{"compound": "bare AlN(10-10)", "system": "ordered monolayer of the carboxylic acid C12H22O2 (R-COOH → RCOO* + H*, R = undec-10-enyl, H* on a surface anion), 3.24 molecules per nm², 1 per cell", "method": "BEEF-vdW on rev-vdW-DF2 geometries", "remark": "not checked against measurements", "energy of reaction per attached molecule starting from the unfunctionalised substrate and the gas (negative if downhill) [eV]": -5.01}
{"compound": "bare m-ZrO2(001) surface", "system": "ordered monolayer of the sulfonic acid C12H26O3S (R-SO3H → RSO3* + H*, R = dodecyl, H* on a surface anion), 2.48 molecules/nm², 2 per cell", "method": "optB88-vdW on rev-vdW-DF2 geometries", "remark": "not checked against measurements; the surface may rebuild to a lower form; includes a rearrangement of the surface", "energy of reaction per attached molecule starting from the unfunctionalised substrate and the gas (negative if downhill) [eV]": -4.11}
{"compound": "bare WC(0001), ending in W", "system": "ordered monolayer of the phosphonic acid C18H39O3P (R-PO(OH)2 → RPO3H* + ½ H2, R = octadecyl), 3.42 molecules/nm², 1 per cell", "method": "r2SCAN+rVV10 on rev-vdW-DF2 geometries", "remark": "not checked against measurements", "energy of reaction per attached molecule starting from the unfunctionalised substrate and the gas (negative if downhill) [eV]": -4.06, "work function Φ of the uncoated substrate [eV]": 5.15}
{"compound": "bare (10-10)-oriented GaN surface", "system": "ordered monolayer of the phosphonic acid C12H11O3P (R-PO(OH)2 → RPO3H* + H*, R = biphenyl-4-yl, H* on a surface anion), 3.04 molecules/nm², 1 per cell", "method": "optB88-vdW on rev-vdW-DF2 geometries", "remark": "not checked against measurements; protons moved, so the layer isn't quite the equation's product", "energy of reaction per attached molecule starting from the unfunctionalised substrate and the gas (negative if downhill) [eV]": -6.11}
{"compound": "bare (111)-oriented iridium surface", "system": "ordered monolayer of the phosphonic acid C12H11O3P (R-PO(OH)2 → RPO3H* + ½ H2, R = biphenyl-4-yl), 3.93 molecules/nm², 2 per cell", "method": "rev-vdW-DF2", "remark": "not checked against measurements; a thicker slab probably binds a little more strongly", "energy of reaction per attached molecule starting from the unfunctionalised substrate and the gas (negative if downhill) [eV]": -2.09, "reaction energy per unit area relative to the uncoated surface and gas-phase molecules (negative = favorable) [eV/nm²]": -8.2}
{"compound": "bare (110)-oriented RuO2 surface", "system": "ordered monolayer of the amine C6H7N (R-NH2 → RNH2*, R = phenyl), 3.4 molecules/nm², 2 per cell", "method": "r2SCAN+rVV10 on rev-vdW-DF2 geometries", "remark": "not checked against measurements; r2SCAN+rVV10's magnetism here may be an artefact; without spin, though the layer may be magnetic", "energy of reaction per attached molecule starting from the unfunctionalised substrate and the gas (negative if downhill) [eV]": -2.20}
{"compound": "Si(111), with one OH on each top Si atom", "system": "ordered monolayer of the silanetriol C10H7F17O3Si (O-H* + R-Si(OH)3 → O-Si(OH)2R* + H2O, R = 1H,1H,2H,2H-perfluorodecyl), 2.61 molecules/nm², 1 per cell", "method": "optB88-vdW on rev-vdW-DF2 geometries", "remark": "not checked against measurements; the silanes aren't cross-linked", "energy of reaction per attached molecule starting from the unfunctionalised substrate and the gas (negative if downhill) [eV]": -2.18}
{"compound": "bare Au(111)", "system": "ordered monolayer of the sulfonic acid C18H38O3S (R-SO3H → RSO3* + ½ H2, R = octadecyl), 3.92 molecules per nm², 2 per cell", "method": "r2SCAN+rVV10 on rev-vdW-DF2 geometries", "remark": "not checked against measurements; without the herringbone reconstruction", "energy of reaction per attached molecule starting from the unfunctionalised substrate and the gas (negative if downhill) [eV]": -1.69, "work function Φ of the uncoated substrate [eV]": 5.30}
{"compound": "bare rutile GeO2(110)", "system": "ordered monolayer of the alcohol C8H18O (R-OH → RO* + H*, R = octyl, H* on a surface anion), 4.2 molecules/nm², 3 per cell", "method": "BEEF-vdW on rev-vdW-DF2 geometries", "remark": "not checked against measurements; sensitive to the slab's thickness; protons moved, so the layer isn't quite the equation's product", "energy of reaction per attached molecule starting from the unfunctionalised substrate and the gas (negative if downhill) [eV]": -1.30}
{"compound": "bare MgO(100)", "system": "ordered monolayer of the alcohol C12H26O (R-OH → RO* + H*, R = dodecyl, H* on a surface anion), 4.55 molecules per nm², 2 per cell", "method": "r2SCAN+rVV10 on rev-vdW-DF2 geometries", "remark": "not checked against measurements; protons moved, so the layer isn't quite the equation's product", "energy of reaction per attached molecule starting from the unfunctionalised substrate and the gas (negative if downhill) [eV]": -1.84}
{"compound": "bare NiAl(110)", "system": "ordered monolayer of the phosphonic acid C4H11O3P (R-PO(OH)2 → RPO3* + H2, R = butyl), 4.33 molecules per nm², 1 per cell", "method": "optB88-vdW on rev-vdW-DF2 geometries", "remark": "not checked against measurements", "energy of reaction per attached molecule starting from the unfunctionalised substrate and the gas (negative if downhill) [eV]": -2.78}
{"compound": "bare rutile SnO2(110)", "system": "ordered monolayer of the alcohol C4H10O (R-OH → RO* + H*, R = butyl, H* on a surface anion), 3.11 molecules per nm², 2 per cell", "method": "r2SCAN+rVV10 on rev-vdW-DF2 geometries", "remark": "not checked against measurements; sensitive to the slab's thickness", "energy of reaction per attached molecule starting from the unfunctionalised substrate and the gas (negative if downhill) [eV]": -2.18}
{"compound": "bare (111)-oriented platinum surface", "system": "ordered monolayer of the phosphonic acid C12H27O3P (R-PO(OH)2 → RPO3* + H2, R = dodecyl), 4.28 molecules/nm², 2 per cell", "method": "rev-vdW-DF2", "remark": "not checked against measurements", "energy of reaction per attached molecule starting from the unfunctionalised substrate and the gas (negative if downhill) [eV]": -0.79, "reaction energy per unit area relative to the uncoated surface and gas-phase molecules (negative = favorable) [eV/nm²]": -3.4, "work function Φ of the uncoated substrate [eV]": 5.99}
{"compound": "α-Al2O3 (surface orientation (1-102), no adsorbates)", "system": "ordered monolayer of the phosphonic acid C8H19O3P (R-PO(OH)2 → RPO3H* + H*, R = octyl, H* on a surface anion), 2.74 molecules/nm², 2 per cell", "method": "BEEF-vdW on rev-vdW-DF2 geometries", "remark": "not checked against measurements; protons moved, so the layer isn't quite the equation's product", "energy of reaction per attached molecule starting from the unfunctionalised substrate and the gas (negative if downhill) [eV]": -4.01}
{"compound": "uncoated wurtzite-phase ZnO (10-10)", "system": "ordered monolayer of the sulfonic acid C6H6O3S (R-SO3H → RSO3* + H*, R = phenyl, H* on a surface anion), 2.39 molecules/nm², 2 per cell", "method": "BEEF-vdW on rev-vdW-DF2 geometries", "remark": "not checked against measurements", "energy of reaction per attached molecule starting from the unfunctionalised substrate and the gas (negative if downhill) [eV]": -2.64}
{"compound": "bare rutile TiO2(110)", "system": "ordered monolayer of the thiol C11H24OS (R-SH → RS* + H*, R = 11-hydroxyundecyl, H* on a surface anion), 3.49 molecules/nm², 2 per cell", "method": "r2SCAN+rVV10 on rev-vdW-DF2 geometries", "remark": "not checked against measurements; sensitive to the slab's thickness; protons moved, so the layer isn't quite the equation's product", "energy of reaction per attached molecule starting from the unfunctionalised substrate and the gas (negative if downhill) [eV]": -1.95}
{"compound": "bare (111)-oriented rhodium surface", "system": "ordered monolayer of the phosphonic acid C8H19O3P (R-PO(OH)2 → RPO3* + H2, R = octyl), 3.22 molecules/nm², 1 per cell", "method": "r2SCAN+rVV10 on rev-vdW-DF2 geometries", "remark": "not checked against measurements", "energy of reaction per attached molecule starting from the unfunctionalised substrate and the gas (negative if downhill) [eV]": -1.60, "work function Φ of the uncoated substrate [eV]": 5.25}
{"compound": "bare Cu(100)", "system": "ordered monolayer of the sulfonic acid C4H10O3S (R-SO3H → RSO3* + ½ H2, R = butyl), 5.26 molecules per nm², 2 per cell", "method": "rev-vdW-DF2", "remark": "not checked against measurements", "energy of reaction per attached molecule starting from the unfunctionalised substrate and the gas (negative if downhill) [eV]": -1.48, "reaction energy per unit area relative to the uncoated surface and gas-phase molecules (negative = favorable) [eV/nm²]": -7.8, "work function Φ of the uncoated substrate [eV]": 4.81}
{"compound": "bare (110)-oriented tantalum surface", "system": "ordered monolayer of the phosphonic acid C4H11O3P (R-PO(OH)2 → RPO3* + H2, R = butyl), 5.21 molecules/nm², 2 per cell", "method": "BEEF-vdW on rev-vdW-DF2 geometries", "remark": "not checked against measurements", "energy of reaction per attached molecule starting from the unfunctionalised substrate and the gas (negative if downhill) [eV]": -3.19, "work function Φ of the uncoated substrate [eV]": 5.01}
{"compound": "bare tetragonal SrTiO3(001), SrO-ended", "system": "ordered monolayer of the amine C10H6F17N (R-NH2 → RNH2*, R = 1H,1H,2H,2H-perfluorodecyl), 1.65 molecules per nm², 1 per cell", "method": "optB88-vdW on rev-vdW-DF2 geometries", "remark": "not checked against measurements", "energy of reaction per attached molecule starting from the unfunctionalised substrate and the gas (negative if downhill) [eV]": -1.95}
{"compound": "pristine (001) surface of β-Mo2N", "system": "ordered monolayer of the carboxylic acid C9H18O2 (R-COOH → RCOO* + ½ H2, R = octyl), 5.54 molecules/nm², 1 per cell", "method": "rev-vdW-DF2", "remark": "not checked against measurements; r2SCAN+rVV10's magnetism here may be an artefact; the uncoated surface has a lower, rebuilt form", "energy of reaction per attached molecule starting from the unfunctionalised substrate and the gas (negative if downhill) [eV]": -3.01, "reaction energy per unit area relative to the uncoated surface and gas-phase molecules (negative = favorable) [eV/nm²]": -16.7}
{"compound": "bare (110)-oriented molybdenum surface", "system": "ordered monolayer of the carboxylic acid C8H8O2 (R-COOH → RCOO* + ½ H2, R = benzyl), 4.77 molecules/nm², 2 per cell", "method": "r2SCAN+rVV10 on rev-vdW-DF2 geometries", "remark": "not checked against measurements; a carboxylate has bent over, and binds through its carbon too", "energy of reaction per attached molecule starting from the unfunctionalised substrate and the gas (negative if downhill) [eV]": -2.85}
{"compound": "bare tetragonal W2N(001), of the β-Mo2N type", "system": "ordered monolayer of the thiol C12H26S (R-SH → RS* + ½ H2, R = dodecyl), 3.64 molecules per nm², 2 per cell", "method": "BEEF-vdW on rev-vdW-DF2 geometries", "remark": "not checked against measurements; the uncoated surface has a lower, rebuilt form", "energy of reaction per attached molecule starting from the unfunctionalised substrate and the gas (negative if downhill) [eV]": -2.61}
{"compound": "bare (110)-oriented RuAl surface", "system": "ordered monolayer of the thiol C11H25NS (R-SH → RS* + ½ H2, R = 11-aminoundecyl), 3.99 molecules/nm², 1 per cell", "method": "BEEF-vdW on rev-vdW-DF2 geometries", "remark": "not checked against measurements; r2SCAN+rVV10's magnetism here may be an artefact", "energy of reaction per attached molecule starting from the unfunctionalised substrate and the gas (negative if downhill) [eV]": -2.55, "work function Φ of the uncoated substrate [eV]": 4.91}